Task: estimate the ωB97M-V/SMD//B3LYP-D4 result for transition state 3 in the aqueous-phase Si–O scission of the SiO2 model cluster Si(OH)3-OSiH3 by HF (4 further explicit waters, etchant at 1 mol/L, associative path; at this point: Si-O breaks).
Answer: Wiberg bond index of the Si–O bond to the leaving group 0.23, IAO atomic charge at the Si centre 1.94 e and IAO partial charge of the leaving oxygen atom -0.86 e

Q: What does r2SCAN + transition-state theory give for oxygen vacancy in 1:3:2 amorphous In-Ga-Zn oxide (In:Ga:Zn cation ratio) (168-atom sample no. 4) (remark: a learned potential made the glass; not checked against measurements; corrected for the glass's own relaxation)?
A: The log10 of the defect diffusivity in cm²/s, charge +2, 100 °C is -19.0, the log10 of the defect diffusivity in cm²/s, charge +2, 200 °C is -15.3, the log10 of the defect diffusivity in cm²/s, charge +2, 300 °C is -12.8 and the log10 of the defect diffusivity in cm²/s, charge +2, 400 °C is -11.1.

Q: What does ωB97M-V//ωB97X-D3(BJ) give for the gas-phase dissociative ionization e⁻ + i-C3F7I → CF3CFI + CF3⁺ + 2 e⁻ (parent molecule: heptafluoro-2-iodopropane)?
A: The 0 K thermochemical threshold energy is 12.72 eV.

Task: estimate the RPBE//r2SCAN+rVV10 result for the etch step (*Si)2SiCl2 → the surface without it + SiCl2(g) (SiCl2 leaving; once the site has reacted with 1 HCl) on Si(111) covered by 1 ML H (one per top Si atom) (1.15 nm² cell) (remark: not checked against measurements).
Answer: reaction energy excluding product desorption 1.83 eV

Task: estimate the r2SCAN + Kubo-Greenwood on PBEsol geometries result for randomly distributed Ti vacancies in TiSi in No. 62 (6.2 per 100 lattice sites, or 12% of the Ti sites, atoms at rest, averaged over directions) (remark: not checked against measurements; may be somewhat high, as the method gives the perfect crystal a resistivity too; the host has few or slow carriers, so it may be off severalfold).
Answer: residual (zero-temperature) resistivity 182 uOhm cm and residual resistivity per unit defect concentration 29 μΩ cm per % of sites

Task: estimate the PBE0-D3(BJ)/SMD//B3LYP-D4 result for the aqueous oxidation of the Si-Si bond of Si(OSiH3)(SiH3)2-SiH3 (a cluster model of silicon under its native oxide) by HO2⁻ (3 further explicit waters, etchant at 1 mol/L, multistep oxidation) (remark: this method missed its lab check; rough, as its top isn't a saddle).
Answer: Gibbs free energy of activation ΔG‡ at 25 °C for the greatest climb from the reactants or any previously reached minimum 27.0 kJ mol⁻¹ and log10 of the pseudo-first-order Eyring rate constant per bond in s⁻¹ at 25 °C and 1 mol/L etchant 8.1

Q: What does r2SCAN+rVV10 give for the reaction Hf-O + H2O → Hf-OH + H-O of one molecule with one Hf-O bond in amorphous HfSiO4 network (at one 1.98 Å bond picked as typical, with the attacked Hf bonded to 6 O, and the leaving O to 1 Si and 1 Hf at an angle of 134° to the bond) (remark: not checked against measurements; a learned potential made the glass; other bonds change too; the search is unsure in glasses with a metal)?
A: The relative energy ΔE of the reactant complex (free gas + empty glass = 0) is -1.27 eV.

Q: What does r2SCAN+rVV10 give for wurtzite GaN containing 16.7 at.% yttrium relative to total cations ((0001) film at +3% biaxial strain, one quasi-random Ga40Y8N48 cell) (remark: not checked against measurements)?
A: The electromechanical coupling factor kt² is 10.3 %.

Task: estimate the PBEsol (partly with r2SCAN force constants) + T-matrix and Boltzmann transport result for Mn on C's site in C in Fd-3m (charge -1, no free-carrier scattering) (remark: the same calculation in r2SCAN missed its lab check on dopants that give free carriers; rough, as it's largely extrapolated to long waves; from a small supercell, whose images affect the defect strongly).
Answer: lattice thermal conductivity κL (300 K, 1e21 defects/cm³) 191 W/(m K)

Task: estimate the LDA result for dysprosium-doped AlN, hexagonal BN-like polymorph with planarity enforced, 8.33% cation-site doping (stress-free, one quasi-random Al44Dy4N48 cell) (remark: not checked against measurements).
Answer: cell length a 3.335 Å and unit-cell edge c 4.204 Å

Task: estimate the HSE06-D3(BJ)//r2SCAN+rVV10 result for the etch step *Sr + *OH + HF(g) → *Sr-F + H2O(g) (HF turning OH into H2O, with its F going to Sr) on hydroxylated tetragonal SrTiO3(001), SrO-ended, with 3.3 OH that bridge two Sr and 3.3 lattice OH per nm² (1.21 nm² cell) (remark: not checked against measurements; the surface is metastable, as it has a lower form).
Answer: ΔEr from isolated reactants to desorbed products 0.00 eV, energy of the separated products relative to the separated reactants, at the most favourable site found -0.75 eV and reaction energy from the separated reactants to the adsorbed products, before desorption -1.33 eV

Q: What does HSE06 on r2SCAN geometries give for an O atom (bonded to 1 Ga and 2 Zn; 2.55 Å from the defect) at an O vacancy holding one H (charge -1; as H on metal; the missing O was bonded to 2 Ga and 1 Zn; nearest metals Ga at 1.8 Å, Zn at 2.0 Å, Ga at 2.4 Å, Zn at 2.5 Å and Zn at 3.1 Å) in amorphous In-Ga-Zn-O (In:Ga:Zn = 1:3:6) (remark: such values missed their lab check; a learned potential made the glass; it may ionize in a larger cell; metals trap two of the electrons, and in HSE06 such forms are almost never as stable as charge +1)?
A: The ¹⁷O QCC (C_Q) is 5.26 MHz.

Task: estimate the r2SCAN+rVV10 result for the reaction B-N + HF → B-F + H-N of one molecule with one B-N bond in amorphous SiBCN with 8% H (modelled as Si28B24N54C8H10) (at one 1.44 Å bond picked for a low transition state, with the attacked B bonded to 3 N, and the leaving N to 1 H, 1 B and 1 Si at angles of 116° and 118° to the bond, at the transition state) (remark: the glass is a bond-switching model; the highest of 2 saddles; the attacked bond doesn't fully break).
Answer: Bader charge on the attacked B atom 2.27 e, net atomic charge of the leaving N from Bader analysis -1.86 e, net atomic charge of the molecule's F from Bader analysis -0.78 e and q_Bader(transferred H) 0.66 e

Task: estimate the ωB97X-D3(BJ) result for gaseous GaH(OH2)⁺ (doublet, cation of: aquahydridogallium).
Answer: r(Ga-H) (center to ligand) 1.587 Å, Ga–O distance 2.056 Å and ∠H–Ga–O 102 °

Q: What does r2SCAN + Boltzmann transport with a constant mean free path give for CaRh3B2 in No. 191 (r2SCAN structure) (remark: this method missed its lab check; the bands' parts of the mean Hall coefficient nearly cancel, so unequal scattering could change even its sign)?
A: The apparent charge-carrier density from the modulus of the mean Hall constant at 295 K is 29.5 ×10²² cm⁻³ and the Hall mobility per nanometre of carrier mean free path (T = 295 K) is 0.0926 cm²/(V s).

Q: What does rev-vdW-DF2 give for an adjacent V_W–H_ad pair in a free-standing 2H-WS2 monolayer?
A: The favoured charge state q for EF in the middle of the gap is 0.00 e.